HSE06 gives Ag(Zn) in OZn (charge 0, spin 1/2, about C3v symmetry, nucleus: O with 4 Zn at 1.98 to 2.00 Å, 3.17 Å from the atom with the most spin) an isotropic ¹⁷O hyperfine coupling a of -4.37 MHz, an axial ¹⁷O hyperfine coupling b (A∥ = a + 2b) of -0.95 MHz, a quadrupole coupling eQVzz/h of ¹⁷O of 0.04 MHz, a net spin on the atom (in its Voronoi cell) of 0.006 electrons, a net s spin on the atom (in its PAW sphere) of 0.001 electrons and a net p spin on the atom (in its PAW sphere) of 0.004 electrons.

PBEsol on HSE06 geometries gives Mo(Hf) in monoclinic HfO₂ (P2₁/c) (charge 0, spin 1, about C1 symmetry, nucleus: O with 3 Hf at 2.16 to 2.24 Å and 1 Mo at 2.19 Å, 2.19 Å from the atom with the most spin) an isotropic ¹⁷O hyperfine coupling a of 1.27 MHz, an axial ¹⁷O hyperfine coupling b (A∥ = a + 2b) of 1.83 MHz, a quadrupole coupling eQVzz/h of ¹⁷O of -1.79 MHz and a net spin on the atom (in its Voronoi cell) of 0.027 electrons.

HSE06 predicts that Ge(Al)-V(Al) in alpha-Al₂O₃ (R3̄c) (charge +1, spin 3/2, about C3 symmetry, nucleus: O with 4 Al at 1.86 to 2.04 Å, 2.28 Å from the atom with the most spin, mean of 3 alike) (remark: a state with opposed spins is lower; the ground state is unsure) has an isotropic ¹⁷O hyperfine coupling a of -11.6 MHz, an axial ¹⁷O hyperfine coupling b (A∥ = a + 2b) of -8.66 MHz, a quadrupole coupling eQVzz/h of ¹⁷O of 3.41 MHz, a field-gradient asymmetry η of 0.78, a net spin on the atom (in its Voronoi cell) of 0.149 electrons and a net s spin on the atom (in its PAW sphere) of 0.005 electrons.

r2SCAN on HSE06 geometries predicts that Cu(Ga) in monoclinic Ga₂O₃ (charge +1, spin 3/2, on the Ga site with 6 O at a mean 2.00 Å, about Cs symmetry, nucleus: O with 3 Ga at 1.89 to 2.04 Å, 3.24 Å from the atom with the most spin) (remark: in a test radical the isotropic part was over 25% off the all-electron value) has an isotropic ¹⁷O hyperfine coupling a of -22.8 MHz and an axial ¹⁷O hyperfine coupling b (A∥ = a + 2b) of -18.6 MHz.

DD-PBE0 on HSE06 geometries gives Al(Si)-C(Si) in alpha-quartz O₂Si (charge 0, spin 1/2, about C1 symmetry, nucleus: O with 1 Si at 1.66 Å, with the most spin) an isotropic ¹⁷O hyperfine coupling a of -49.3 MHz, an axial ¹⁷O hyperfine coupling b (A∥ = a + 2b) of -137 MHz, a quadrupole coupling eQVzz/h of ¹⁷O of -16.0 MHz and a net spin on the atom (in its Voronoi cell) of 0.952 electrons.

HSE06 gives As(O) in m-O₂Zr (charge +2, spin 1/2, on the O site with 3 Zr at a mean 2.09 Å, about C1 symmetry, nucleus: O with 4 Zr at 2.14 to 2.31 Å, 2.81 Å from the atom with the most spin) (remark: this charge is never the stable one) an isotropic ¹⁷O hyperfine coupling a of -18.1 MHz, an axial ¹⁷O hyperfine coupling b (A∥ = a + 2b) of -6.14 MHz, a quadrupole coupling eQVzz/h of ¹⁷O of 0.67 MHz, a field-gradient asymmetry η of 0.88, a net spin on the atom (in its Voronoi cell) of 0.045 electrons and a net s spin on the atom (in its PAW sphere) of 0.002 electrons.

PBEsol on HSE06 geometries gives Fe(Sn) in rutile O₂Sn (charge 0, spin 2, about D2h symmetry, nucleus: O with 3 Sn at 2.05 to 2.07 Å, 4.69 Å from the atom with the most spin, mean of 2 alike) an isotropic ¹⁷O hyperfine coupling a of -3.91 MHz, an axial ¹⁷O hyperfine coupling b (A∥ = a + 2b) of -0.41 MHz, a quadrupole coupling eQVzz/h of ¹⁷O of 6.42 MHz and a net spin on the atom (in its Voronoi cell) of 0.012 electrons.

PBEsol on HSE06 geometries predicts that N(O)-Sn(Ga) in GaInO₄Zn (P2/m) (Ga and Zn ordered in rows, charge +1, spin 1/2, on the O site with 2 Ga and 2 Zn at a mean 2.03 Å, about C1 symmetry, nucleus: O with 1 Zn at 1.99 Å and 3 In at 2.16 to 2.17 Å, 2.89 Å from the atom with the most spin) has an isotropic ¹⁷O hyperfine coupling a of -8.28 MHz, an axial ¹⁷O hyperfine coupling b (A∥ = a + 2b) of -8.34 MHz, a quadrupole coupling eQVzz/h of ¹⁷O of 0.18 MHz and a net spin on the atom (in its Voronoi cell) of 0.050 electrons.

r2SCAN on HSE06 geometries gives Cu(Ti) in anatase O₂Ti (charge +1, spin 2, about Cs symmetry, nucleus: O with 2 Ti at 1.92 Å and 1 Cu at 1.96 Å, 1.96 Å from the atom with the most spin) (remark: a lower, rearranged state exists; in a test radical the isotropic part was over 25% off the all-electron value) an isotropic ¹⁷O hyperfine coupling a of -15.0 MHz and an axial ¹⁷O hyperfine coupling b (A∥ = a + 2b) of -8.80 MHz.

HSE06 predicts that O(N) in sinoite (N₂OSi₂) (charge -2, spin 1/2, about C1 symmetry, nucleus: O with 2 Si at 1.61 to 1.71 Å, 3.65 Å from the atom with the most spin) (remark: this charge is never the stable one) has an isotropic ¹⁷O hyperfine coupling a of -49.5 MHz, an axial ¹⁷O hyperfine coupling b (A∥ = a + 2b) of -2.57 MHz, a quadrupole coupling eQVzz/h of ¹⁷O of -5.98 MHz, a field-gradient asymmetry η of 0.13, a net spin on the atom (in its Voronoi cell) of 0.022 electrons and a net s spin on the atom (in its PAW sphere) of 0.005 electrons.

r2SCAN on HSE06 geometries predicts that Ga(Hf) in HfO₄Zr (Pc) (polar orthorhombic phase, Hf and Zr in alternate (001) planes, charge -2, spin 1/2, about C1 symmetry, nucleus: O with 1 Ga at 1.99 Å and 2 Zr at 2.01 to 2.13 Å, 1.99 Å from the atom with the most spin) (remark: this charge is never the stable one; in a test radical the isotropic part was over 25% off the all-electron value) has an isotropic ¹⁷O hyperfine coupling a of -33.0 MHz and an axial ¹⁷O hyperfine coupling b (A∥ = a + 2b) of -4.50 MHz.